| Crystal | Symmetry | Case | Functional | Remark | Result |
|---|---|---|---|---|---|
| U2Co2In | P4/mbm, No. 127 | - | PBEsol+SOC | - | N(E) within ~0.4 eV of EF 1.917 states/eV per atom |
| SrCeI4 | C2/c, No. 15 | Lu_Sr, 1 in 4 | PBEsol+SOC | - | N(E) within ~0.4 eV of EF 1.321 states/eV per atom; total spin moment per cell 5.42 μ_B; largest atomic spin magnetic moment 1.132 μ_B; maximum absolute local orbital moment 1.000 μ_B |
| Cu9Zn2Ge | P4/mmm, No. 123 | B_i^{0}, 48-atom cell | PBEsol | - | N(E) within ~0.4 eV of EF 0.265 states/eV per atom |
| pentatantalum trisilicide (Ta5Si3) | Fmmm, No. 69 | Zn_Si (9-fold site), 1 in 12 | r²SCAN | - | N(E) within ~0.4 eV of EF 0.281 states/eV per atom |
| Zr3Pd4P4 | Immm, No. 71 | - | OFR2 | - | N(E) within ~0.4 eV of EF 0.391 states/eV per atom |
| Nb4Mo3Ru | Pmmm | - | PBEsol | - | N(E) within ~0.4 eV of EF 0.595 states/eV per atom |
| Ta4W3Ir | Pmmm, No. 47 | Hf_Ta (next to 8 W), 12.5% Hf | HSE06 | - | N(E) within ~0.4 eV of EF 0.439 states/eV per atom |
| Ti12AgZn3 | P4/mmm, No. 123 | Sn_Zn (site 2 of 2), 1 in 6 | HSE06 | - | N(E) within ~0.4 eV of EF 0.874 states/eV per atom |
| ZrTi3Pt4Si4 | Pm | neutral Pt vacancy (site 3 of 4), 24-atom cell | r2SCAN+SOC | - | N(E) within ~0.4 eV of EF 0.443 states/eV per atom |
| YNiSi | I41md | - | HISS | - | N(E) within ~0.4 eV of EF 0.458 states/eV per atom |
| Ca2Ir3PdGe4 | P-4m2 | - | HSE06 | - | N(E) within ~0.4 eV of EF 0.434 states/eV per atom |
| Cu3Sn2Bi | P6_3/mmc, No. 194 | Sb_Sn, 1 in 12 | HSE06 | - | N(E) within ~0.4 eV of EF 0.353 states/eV per atom |
| Mg8Ag2In | Imm2 | - | HSE06 | - | N(E) within ~0.4 eV of EF 0.289 states/eV per atom |
| Ta5W3 | R32, No. 155 | - | PBEsol | - | N(E) within ~0.4 eV of EF 0.983 states/eV per atom; mixing energy relative to Ta and W in the Pm-3n structure 13.03 meV atom⁻¹ |
| CaMg6La | P-6m2, No. 187 | Vac_Ca^{0}, 48-atom cell | PBEsol | - | N(E) within ~0.4 eV of EF 0.748 states/eV per atom |
| ZnV2O4 | Fd-3m, No. 227 | Pt_V, 1 in 8 | HSEsol | not the ground state | N(E) within ~0.4 eV of EF 0.000 states/eV per atom; total spin moment per cell 13 μ_B; largest atomic spin magnetic moment 1.646 μ_B |
| Y6Pt13Ga4 | Im-3m | Au substituting for Pt (next to 6 Y), 1 in 26 | r2SCAN+rVV10 | - | N(E) within ~0.4 eV of EF 0.369 states/eV per atom |
| V2MoMn | Fm-3m, No. 225 | Ti_V, 12.5% Ti | HSE06 | - | N(E) within ~0.4 eV of EF 0.589 states/eV per atom |
| VCu5Al2 | Pmmm, No. 47 | Va_Cu^{0} (next to 4 Al, 2 Cu and 2 V), 32-atom cell | PBEsol | - | N(E) within ~0.4 eV of EF 0.443 states/eV per atom; total spin moment per cell 0.000 μ_B; largest atomic spin magnetic moment 1.400 μ_B |
| Sc5Pd4Si6 | C2/m, No. 12 | O_i^{0}, 30-atom cell | AM05 | - | N(E) within ~0.4 eV of EF 0.364 states/eV per atom |
| CoPd3Si4 | Pm | Al substituting for Co, 1 in 4 | HSE06 | - | N(E) within ~0.4 eV of EF 0.227 states/eV per atom |
| Zr3Ag3S8 | R-3m, No. 166 | - | r²SCAN | - | N(E) within ~0.4 eV of EF 0.280 states/eV per atom |
| TaReSi | P31m, No. 157 | - | optB86b-vdW | - | N(E) within ~0.4 eV of EF 0.578 states/eV per atom |
| Ba5Ga2Al3Sn | P-6m2 | Cd substituting for Ga, 25% Cd | HSE06 | - | N(E) within ~0.4 eV of EF 0.303 states/eV per atom |